Computed values

ordered ZrPtSe2.5Te1.5 (Pm, No. 6) was studied in r²SCAN+rVV10, where its N(E) within ~0.4 eV of E_F equals 0.226 states/eV per atom.
Mo3RuIrPt (Amm2) (at 8 GPa) was studied in PBEsol, where its N(E) within ~0.4 eV of E_F equals 0.754 states/eV per atom.
ordered Ba0.5Ca0.5Pb2 (Pnma, No. 62) was studied in vdW-DF-cx, where its N(E) within ~0.4 eV of E_F equals 0.513 states/eV per atom.
Within PBEsol, YMn3Zn9 intermetallic (C2/m, No. 12) (remark: not the ground state) is found to have a N(E) within ~0.4 eV of E_F of 0.691 states/eV per atom, a near-E_F spin polarization of -30.30 % and a largest local spin magnetic moment μ_spin of 2.776 μB.
Within LDA (VWN), Co2RhNiMg4Sb4 (I222, No. 23) is found to have a N(E) within ~0.4 eV of E_F of 0.653 states/eV per atom, a near-E_F spin polarization of -7.62 % and a largest local spin magnetic moment μ_spin of 0.716 μB.
Fe5GaIn2 (P4/mmm) (at 5 GPa) was studied in PBEsol, where its N(E) within ~0.4 eV of E_F equals 0.963 states/eV per atom, its near-E_F spin polarization equals -47.53 % and its largest local spin magnetic moment μ_spin equals 2.640 μB.
Be8ZrTa3 intermetallic (Fmmm, No. 69) was studied in HISS, where its N(E) within ~0.4 eV of E_F equals 0.253 states/eV per atom.
W3VS8 (P-6m2) was studied in LDA, where its N(E) within ~0.4 eV of E_F equals 0.218 states/eV per atom and its largest local spin magnetic moment μ_spin equals 0.001 μB.
Within SG4, Co3NiIn12 (Amm2) is found to have a N(E) within ~0.4 eV of E_F of 0.466 states/eV per atom.
Within PBEsol, Ga2In5As2Sb5 (R3m, No. 160) (at 2 GPa) is found to have a N(E) within ~0.4 eV of E_F of 0.061 states/eV per atom.
Within rSCAN, Ga2AlN2Sb (P63mc) (remark: doubtful) is found to have a N(E) within ~0.4 eV of E_F of 0.181 states/eV per atom.
ordered Hf0.5Zr0.5SeTe (P-3m1, No. 164) was studied in r²SCAN+rVV10, where its N(E) within ~0.4 eV of E_F equals 0.169 states/eV per atom.
strontium bismuth sulfide (Sr2Bi2S7) (Imma, No. 74) (at 8 GPa) was studied in r²SCAN+rVV10 (remark: doubtful), where its N(E) within ~0.4 eV of E_F equals 0.264 states/eV per atom.
Chevrel-phase Mo6US8 (ε_biax = +1% in the (10-10) plane) was studied in PBEsol, where its N(E) within ~0.4 eV of E_F equals 0.534 states/eV per atom, its near-E_F spin polarization equals 74.48 %, its ΔE vs. the undeformed cell equals 2.446 meV/atom and its average in-plane stress (tensile positive) equals 2.227 GPa.
Within vdW-DF-cx, Pt3Ti2S3Se7 (P3m1, No. 156) is found to have a N(E) within ~0.4 eV of E_F of 0.273 states/eV per atom.
Within PBEsol, calcium hafnium selenide (Ca3Hf2Se7) (I4/mmm, No. 139) is found to have a N(E) within ~0.4 eV of E_F of 0.143 states/eV per atom.
MnPt6Ni5 intermetallic (Immm, No. 71) was studied in r²SCAN, where its N(E) within ~0.4 eV of E_F equals 0.952 states/eV per atom, its near-E_F spin polarization equals -51.58 % and its largest local spin magnetic moment μ_spin equals 3.941 μB.
V3Mn5Co3Zn intermetallic (P3m1, No. 156) was studied in r²SCAN (remark: doubtful), where its N(E) within ~0.4 eV of E_F equals 0.940 states/eV per atom and its largest local spin magnetic moment μ_spin equals 2.305 μB.
InSb (Cmcm) was studied in r²SCAN+D4, where its N(E) within ~0.4 eV of E_F equals 0.377 states/eV per atom.
hafnium zirconium titanium nitride (HfZrTiN3) (P2_1/m, No. 11) was studied in LAK, where its N(E) within ~0.4 eV of E_F equals 0.343 states/eV per atom.
Within HSE06, AlIn5N3Sb3 (Amm2, No. 38) is found to have a N(E) within ~0.4 eV of E_F of 0.250 states/eV per atom.
NTe (Cmcm, No. 63) (input structure in space group P21/c) was studied in r²SCAN+rVV10, where its N(E) within ~0.4 eV of E_F equals 0.206 states/eV per atom and its energy relative to the Cmcm phase equals -1.54 meV/atom.
Fe2RuNi2Cu intermetallic (C2, No. 5) (parallel spin alignment) was studied in HSEsol (remark: doubtful: the run may have ended in a false, metastable or unconverged electronic or spin state), where its N(E) within ~0.4 eV of E_F equals 0.459 states/eV per atom, its near-E_F spin polarization equals -21.64 % and its largest local spin magnetic moment μ_spin equals 3.369 μB.
ordered Hf2NiAs0.75P0.25 (Cm, No. 8) (ε_biax = +0.75% in the (001) plane) was studied in r²SCAN, where its N(E) within ~0.4 eV of E_F equals 0.596 states/eV per atom, its ΔE vs. the undeformed cell equals 1.852 meV/atom and its average in-plane stress (tensile positive) equals 2.227 GPa.